r²SCAN predicts that Cu₂ZnAlSe₄ (I-42m) has a lattice constant a of 5.514 Å and a c lattice constant of 11.36 Å.
r²SCAN gives an indium atom occupying a gold lattice site (site 1 of 2) in Pd₁₂Au₃Sb (P4/mmm) (on 1 of 6 sublattice sites) a lattice constant a of 4.010 Å, a c lattice constant of 15.66 Å, a doped-site bond distance d_avg, averaged over the 12 nearest neighbours of 2.807 Å and a per-atom volume change ΔV/V_0 of 0.288 %.
r²SCAN predicts that Ta₃Te₄ (P6₃/m) has a lattice constant a of 10.78 Å, a c lattice constant of 3.636 Å, a density ρ of 9.556 g/cm3, a mean nearest-neighbour distance of 2.810 Å and a smallest interatomic separation of 2.789 Å.
PBEsol predicts that a (100)-oriented slab of NbRh₅ (approximately 8 Å thick) has a lattice constant a of 3.837 Å, a b-axis lattice constant of 11.45 Å, a mean nearest-neighbour distance of 2.610 Å and a geometric thickness (center to center of the outermost atoms) of 5.619 Å.